Q: What does rev-vdW-DF2 give for Pb2SnI6 (R-3m)?
A: The mean electron effective mass is 0.34 m_e.

Q: What does TASK give for LaZrSbO6 (P312)?
A: The mean electron effective mass is 0.80 m_e.

Task: estimate the LDA result for monoclinic SrClI (#12) (on the lattice of CaClI).
Answer: mean electron effective mass 0.62 m_e

Task: estimate the HSE06+D3(BJ) result for monoclinic C8H4N2S2 (#14) (at 6 GPa).
Answer: mean electron effective mass 3.63 m_e